Simulation summary

With DFT (PBEsol), we obtain for the (10-10) surface of Ta5Mo [P-3m1] (12.0 Å film) a calculated bandgap of 0.00 eV.

Calculations on a (11-20) slab of Au₃Ag₂In intermetallic [P-6m2] (5.9 Å thick layer) with HSE06 hybrid DFT yield a calculated bandgap of 0.00 eV.

With HSE06 hybrid DFT, we obtain for Pt12SiGe3 [P-42m] a calculated bandgap of 0.00 eV.

Calculations on the barium strontium oxide BaSrO₂ [P4/mmm] with DSH yield a calculated bandgap of 5.02 eV.